monoclinic Tl₂HSeBr [P2₁/m], +2.4% (001) biaxial strain by DFT-LDA => theoretical lowest direct bandgap 1.380 eV
Rb2HgGeSe4 [I-42m] by HSE => theoretical lowest direct bandgap 2.672 eV
trigonal Fr₂MgZnI₆ [P3̄m1] by HLE16 => theoretical lowest direct bandgap 3.092 eV
tetragonal CsCuC₂ [P4₂/mmc], uniaxial [110] strain of +1.5% by r2SCAN+D3(BJ) => theoretical lowest direct bandgap 1.774 eV
Zn4S2SeTe [Cm] by HSE => theoretical lowest direct bandgap 2.022 eV
AlSnO3 [P-31m] by DSH+SOC => theoretical lowest direct bandgap 4.743 eV
monoclinic SrCaAl₂Si₂O₈F₂ [C2], (010)-plane biaxial strain: -2.25%, cell clamped out of plane by PBE0 => theoretical lowest direct bandgap 8.236 eV
AlAsO4 [I41md] by HSE => theoretical lowest direct bandgap 2.845 eV, hole effective mass m_h* harmonically averaged over directions 1.320 m₀
trigonal InGaAlP₃ [P3m1], +0.5% (0001) biaxial strain by DD-RSH-CAM => theoretical lowest direct bandgap 1.929 eV
tetragonal ScGaAlN₃ [I4mm], at 7.5 GPa by DD-PBE0 => theoretical lowest direct bandgap 1.475 eV
Cs2Y2S3Te [P3m1], -3% biaxial strain in the (0001) plane by HSE => theoretical lowest direct bandgap 2.009 eV
orthorhombic Sr₄SeTe₃ [Cmmm] by rev-vdW-DF2 => theoretical lowest direct bandgap 1.716 eV
orthorhombic Mg₂Cd₂SeTe₃ [Fmm2] by r²SCAN => theoretical lowest direct bandgap 1.908 eV
tetragonal Ag₄OSe [P4mm] by WC => theoretical lowest direct bandgap 1.397 eV
LiYRhSb [F-43m], on the lattice of LiScRhSb by MS2 => theoretical lowest direct bandgap 1.444 eV
tetragonal KP₃ [I4/mcm], same cell size and shape as RbP₃ by DFT-LDA => theoretical lowest direct bandgap 0.934 eV